{"compound": "hexagonal Na6GeS", "space_group": "P-6m2", "method": "PET-OMat-S (machine-learned potential)", "single-crystal elastic constant C11 [GPa]": 24.44, "single-crystal elastic constant C12 [GPa]": 26.36, "single-crystal elastic constant C13 [GPa]": 7.15, "single-crystal elastic constant C33 [GPa]": 40.52, "single-crystal elastic constant C44 [GPa]": 6.80}
{"compound": "tetragonal HfNbN2", "space_group": "P4/mmm", "method": "DFT-PBE", "average volume per atom [Å³/atom]": 11.3}
{"compound": "trigonal Nb6CN2", "space_group": "P-3m1", "method": "DFT-PBEsol", "average volume per atom [Å³/atom]": 13.5}
{"compound": "6H-silicon carbide", "system": "biaxially strained by +2.4% in the (11-20) plane, cell otherwise fixed", "method": "GFN1-xTB (tight binding)", "hole eff. mass (directional harmonic avg.) [m0]": 1.004, "lab value": "SiC (6H, P63mc): hole mass = 1 m_e (p-type, Hall measurements)"}
{"compound": "monoclinic CrPdOSe", "space_group": "Cm", "system": "+1.12% [010]/[100] shear strain", "method": "DFT (LDA)", "electronic density of states near the Fermi level (within about 0.4 eV) [states/eV per atom]": 0.641, "largest on-site spin moment [Bohr magnetons]": 1.946, "energy relative to the unstrained structure [meV atom⁻¹]": 0.207, "tangential stress [GPa]": 0.445}
{"compound": "zirconium ditelluride", "system": "isolated sheet, uniaxially strained by +1% along a shortest lattice vector", "method": "DFT-PBE", "electronic density of states near the Fermi level (within about 0.2 eV) [states/eV per atom]": 0.289, "energy relative to the unstrained structure [meV atom⁻¹]": 0.253, "uniaxial stress (tension positive) [N/m]": 0.328}
{"compound": "orthorhombic NbHf2MoC4", "space_group": "Cmm2", "method": "MACE-MPA-0 (machine-learned potential)", "average volume per atom [Å³/atom]": 12.0}
{"compound": "HfVO4", "space_group": "Cmmm", "system": "+2.25% uniaxial strain along [001]", "method": "PET-OMat-S (machine-learned potential)", "energy relative to the unstrained structure [meV atom⁻¹]": 5.239, "longitudinal stress in uniaxial tension (+) or compression (−) [GPa]": 6.567}